Calculated properties

NbW₃Si₈ in P4/mmm, no. 123 by HISS -> electronic density of states near the Fermi level (within about 0.4 eV) 0.149 states/eV per atom
Sc₈C₂O in C2/m, no. 12 by HSEsol -> electronic density of states near the Fermi level (within about 0.4 eV) 0.774 states/eV per atom
Ta₂V₂GeSi in P4mm, no. 99, substitutional Zr impurity at the Ta site (next to 4 Ge and 1 Si), substituted fraction x = 1/8 by mBEEF -> electronic density of states near the Fermi level (within about 0.4 eV) 0.498 states/eV per atom
Ni₇Au₂ in P3̄1m, no. 162, neutral vacancy on the Au sublattice, cell size N_atoms = 27 by HSE06 hybrid DFT -> electronic density of states near the Fermi level (within about 0.4 eV) 0.282 states/eV per atom, spin polarization P close to the Fermi level -34.07 %, net spin magnetization integrated over the cell 18.76 Bohr magnetons, largest atomic spin magnetic moment 1.091 Bohr magnetons
Ag₂AuSn in P4/mmm, no. 123 by r2SCAN meta-GGA -> electronic density of states near the Fermi level (within about 0.4 eV) 0.295 states/eV per atom
CrPd₅Te in P4/mmm, no. 123, neutral vacancy on the Te sublattice, cell size N_atoms = 28 by r2SCAN meta-GGA (remark: not the ground state) -> electronic density of states near the Fermi level (within about 0.4 eV) 0.805 states/eV per atom, spin polarization P close to the Fermi level 47.89 %, net spin magnetization integrated over the cell 13.86 Bohr magnetons, largest atomic spin magnetic moment 3.531 Bohr magnetons
ZrTiTa₁₂W₂ in Fm3̄, no. 202 by r2SCAN meta-GGA -> electronic density of states near the Fermi level (within about 0.4 eV) 0.907 states/eV per atom, energy relative to the composition-weighted average of TiTa₆W and ZrTa₆W in their Pm3̄ forms -8.666 meV per atom
Ga₆N₂PAs₃ in P1, no. 1, neutral vacancy on the Ga sublattice (site 5 of 6), cell size N_atoms = 24 by DFT (PBEsol) -> electronic density of states near the Fermi level (within about 0.4 eV) 0.247 states/eV per atom
PdAu₃Ag₅Sn₃ in P3m1, no. 156, neutral vacancy on the Ag sublattice (site 3 of 5), cell size N_atoms = 48 by DFT (PBEsol) -> electronic density of states near the Fermi level (within about 0.4 eV) 0.344 states/eV per atom
Ca₂Mg₃Ga in R3̄m, no. 166, substitutional Sn impurity at the Ga site, substituted fraction x = 1/4 by r2SCAN+SOC -> electronic density of states near the Fermi level (within about 0.4 eV) 0.562 states/eV per atom
Mo9Pt2Ag in P2/m, W substituting for Mo (site 2 of 4), 1 in 18 by r2SCAN meta-GGA -> electronic density of states near the Fermi level (within about 0.4 eV) 0.742 states/eV per atom
Au₈Al₃ in R3̄c, no. 167, substitutional Si impurity at the Al site (site 3 of 3), substituted fraction x = 1/12 by vdW-DF-cx -> electronic density of states near the Fermi level (within about 0.4 eV) 0.205 states/eV per atom